When Ca3PbCu4As4F4 in I4mm, No. 107 is calculated with PET-MAD-S 1.6 (machine-learned potential), the B0 is 60 GPa.
We ran PET-OMat-S (machine-learned potential) on Ti8AgPdZn2 in I4/mmm, No. 139 and found that its B0 is 109 GPa.
We ran DFT-PBEsol on Cs5HBr4 in I4/mmm and found that its B0 is 12 GPa.
We ran DFT-PBEsol on Ta2NbMo5 in I4/mmm, No. 139 and found that its B0 is 252 GPa.
We ran DFT-PBEsol on Ti2Pt2GeSi in R3m and found that its B0 is 173 GPa.
We ran MACE-MPA-0 (machine-learned potential) on ordered Sn0.5Si1.5GeC in Fmm2, No. 42 (remark: doubtful: it relaxed to a cell whose proportions differ from the given one's by over 8%) and found that its B0 is 93 GPa.
We ran PET-OMAD-S (machine-learned potential) on Hf5Nb4C6 in P1 and found that its B0 is 179 GPa.
We ran PET-OMAD-S (machine-learned potential) on Ba4CuAu2Zn in Cm, No. 8 and found that its B0 is 25 GPa.
We ran DFT-PBEsol on BaSr2Mg2In2 in R-3m, No. 166 and found that its B0 is 23 GPa.
We ran DFT-PBEsol on Cu2GeS3 in Cmc2_1, No. 36 and found that its B0 is 86 GPa.
When Ni2Pd3AuZn6 in I4mm is calculated with SevenNet-0 (machine-learned potential) (remark: doubtful: it relaxed to a cell whose proportions differ from the given one's by over 8%), the B0 is 131 GPa.
When Mo7WCr in Fmm2, No. 42 is calculated with PET-OMat-S (machine-learned potential), the B0 is 249 GPa.
When CsMnVCl6 in P312, No. 149 is calculated with MACE-MPA-0 (machine-learned potential), the B0 is 17 GPa.
When ordered BeSiAs0.5P1.5 in C2, No. 5 is calculated with MACE-MPA-0+D3(BJ) (machine-learned potential), the B0 is 104 GPa.
When KRb2Tl3I6 in C2/m is calculated with DFT-PBEsol (remark: doubtful: it relaxed to a cell whose proportions differ from the given one's by over 8%), the B0 is 14 GPa.
We ran PET-OMat-S (machine-learned potential) on Co2PdNi2 in R-3m and found that its B0 is 191 GPa.